Calculated properties

[r²SCAN] vanadium mononitride [P-6m2, no. 187], Au incorporated on the vanadium sublattice (remark: not checked against measurements): solution energy of Au relative to bulk Au and bulk V = 7.82 eV
[HSE06 on r2SCAN geometries] amorphous mixed oxide of indium, gallium and zinc in the atomic proportions 1:3:2, O atom (bonded to 1 In and 3 Zn; 2.80 Å from the defect) at an O vacancy holding two H (charge 0; as two H on metals; the missing O was bonded to 1 Ga and 3 Zn; nearest metals Zn at 1.7 Å, Zn at 2.0 Å, Ga at 2.3 Å, Zn at 2.9 Å and Ga at 3.2 Å) (remark: such values missed their lab check; a learned potential made the glass): electric quadrupole coupling constant C_Q of the O-17 nucleus = -3.25 MHz
[DD-PBE0 on HSE06 geometries] gallium(III) phosphide, Mg incorporated on the Ga sublattice neighboring H in an interstitial position, charge -1, spin 1/2, about Cs symmetry, nucleus: Ga with 4 P at 2.34 to 2.37 Å and 1 H at 2.61 Å, 3.88 Å from the atom with the most spin, mean of 2 alike (remark: this charge is never the stable one; the isotropic part lacks core polarization): A_iso(⁶⁹Ga) = 143 MHz, ⁶⁹Ga anisotropic hyperfine parameter b (A∥ = a + 2b) = 1.47 MHz
[HISS] α-aluminum oxide [R-3c, no. 167], W in an interstitial position, spin magnetic moments of 1 and 0 μB in charge states +5 and +4, respectively (remark: one charge is never the lowest (negative U); the same atoms are lower as another defect; it has rearranged away from the named sites; a lower electronic state was found; an unsure charge correction; one vibration describes it poorly; such barriers missed their lab check, and real ones can be far lower): electron capture barrier from Marcus theory (initial charge state +5) = 2.36 eV, classical activation energy for hole capture at charge +4, from the CC diagram = 0.55 eV, Eb (Marcus), hole capture, q = +4 = 0.32 eV
[HSE06 ΔSCF] HfO₂ (monoclinic, (001) orientation) on SiO₂ (amorphous), Si atom (bonded to 3 O at 1.62 to 1.64 Å and 1 Si at 2.32 Å; 1.4 Å from the defect's centre; 6.7 Å into the amorphous SiO2 from the other interface) at an O vacancy (charge 0; 6.2 Å into the amorphous SiO2 from the interface) in a stack (remark: atoms' shifts narrowly missed their lab check; one small model of the interface; the frozen core made Si's shifts 12% too large in test molecules): Si 2p binding energy shift relative to the average inside the defect-free amorphous SiO₂ = -1.07 eV
[r²SCAN] amorphous mixed oxide of indium, gallium and zinc in the atomic proportions 2:1:2, O atom (bonded to 1 In and 2 Ga; 3.81 Å from the defect) at an O vacancy (charge +2; the missing O was bonded to 2 In and 1 Ga; nearest metals Ga at 2.0 Å, In at 2.4 Å, In at 2.4 Å, Zn at 3.1 Å and Ga at 3.3 Å) (remark: such values missed their lab check; a learned potential made the glass): electric quadrupole coupling constant C_Q of the O-17 nucleus = 5.70 MHz, quadrupolar asymmetry parameter ηQ = 0.40
[collision-limit rate theory on r2SCAN-D4//ωB97X-D3(BJ)] the gas-phase protolysis InF3 + H2O2 → In(OOH)F2 + HF (remark: the same calculation in ωB97M-V missed its lab check on rates; no saddle was found, and the real rate may be far lower): log10 k∞ at 100 °C (upper limit, k∞ in cm³ molecule⁻¹ s⁻¹) = -12.3, log10 k∞ at 200 °C (upper limit, k∞ in cm³ molecule⁻¹ s⁻¹) = -11.7, log10 k∞ at 300 °C (upper limit, k∞ in cm³ molecule⁻¹ s⁻¹) = -11.2, log10 k∞ at 400 °C (upper limit, k∞ in cm³ molecule⁻¹ s⁻¹) = -10.9
[HSE06] monoclinic hafnia [P2₁/c, no. 14], Nb incorporated on the Hf sublattice neighboring an O self-interstitial, charge 0, spin 1/2, about C1 symmetry, nucleus: O with 1 O at 2.03 Å and 3 Hf at 2.08 to 2.20 Å, 2.03 Å from the atom with the most spin (remark: this charge is never the stable one): principal component of A(¹⁷O) with the smallest absolute value = 13.7 MHz, oxygen-17 hyperfine interaction tensor eigenvalue with the middle absolute value = 14.4 MHz, ¹⁷O HFC principal value Aii (greatest in magnitude) = -183 MHz, core spin-polarisation contribution to A_iso(¹⁷O) = 57.1 MHz
[HISS] oxygen vacancy near the a-La₂O₃/a-SiO₂ interface, 4.4 Å from interface 1 in a-SiO₂, coordinated by 2 Si, EF at the a-La₂O₃ VBM, chemical potential referenced to O₂ molecules (remark: one site in one model; includes a wider rearrangement of the stack; not converged with the cell's size; an unsure charge correction; not checked against measurements): formation energy of the +2 charge state = 0.17 eV, formation energy of the +1 charge state = 2.75 eV
[PBEsol (partly with r2SCAN force constants) + T-matrix and Boltzmann transport] cubic BAs [F-43m], Ni on B's site, charge +1, no free-carrier scattering, 1e20 defects/cm³ (remark: the same calculation in r2SCAN missed its lab check on dopants that give free carriers; rough, as its electronic state depends on the k-points; the force constants are rough; sensitive to a small gap between the defect's levels): mean phonon-defect scattering rate at 1.5 THz (force-constant perturbation only) = 5.8 ns⁻¹, mean phonon-defect scattering rate at 2 THz (force-constant perturbation only) = 34 ns⁻¹, mean phonon-defect scattering rate at 3 THz (force-constant perturbation only) = 190 ns⁻¹, mean phonon-defect scattering rate at 4 THz (force-constant perturbation only) = 110 ns⁻¹, mean phonon-defect scattering rate at 6 THz (force-constant perturbation only) = 66 ns⁻¹, mean phonon-defect scattering rate at 8 THz (force-constant perturbation only) = 67 ns⁻¹
[RPBE on rescaled rev-vdW-DF2 geometries] subsurface chlorine occupying an interstitial position in Al-terminated NiAl(100), energetically most favourable site 2.15–4.3 Å into the slab, at 1.5 Cl atoms per square nanometre (remark: the same calculation in rev-vdW-DF2 missed its lab check on pure metals; the clean slab may be magnetic; a host atom moved far off its site; metastable, as a structure with a displaced host atom lies over 1 eV lower): chlorine incorporation energy for μ_Cl = E(HCl) − ½ E(H₂) (gas-phase references, negative if exothermic) = 5.62 eV
[transition-state theory on rev-vdW-DF2//r2SCAN+rVV10] hydroxylated (101) surface of α-cristobalite SiO₂, 4.9 OH nm⁻², all single silanols, reaction O-AlMe(OiPr)* + OH → O-Al(OH)(OiPr)* + Me (ligand's substitution by a radical; following O-H* + AlMe2(OiPr) → O-AlMe(OiPr)* + CH4; the grafted Al is bonded to one O and one OH of the surface), lateral cell area of 1.63 nm² (remark: not checked against measurements; a barrierless path may exist; an electron probably moves on adsorption; the saddle may be that of another motion; the surface has already gained unpaired spins): base-10 logarithm of the rate constant (s⁻¹) at 100 °C, with the adsorbed state as the initial state = 7.4, base-10 logarithm of the rate constant (s⁻¹) at 200 °C, with the adsorbed state as the initial state = 8.5, base-10 logarithm of the rate constant (s⁻¹) at 300 °C, with the adsorbed state as the initial state = 9.2, base-10 logarithm of the rate constant (s⁻¹) at 400 °C, with the adsorbed state as the initial state = 9.7